Calculated properties

We ran vdW-DF2 on LiPSSe (Pm, No. 6) and found that its lowest ω_opt(Γ) (< 0 if imaginary) is 101.3 1/cm.
We ran PET-OMat-S (machine-learned potential) on Hf2NZn (P6_3/mmc, No. 194) (under 6 GPa) and found that its lowest ω_opt(Γ) (< 0 if imaginary) is 42.32 1/cm.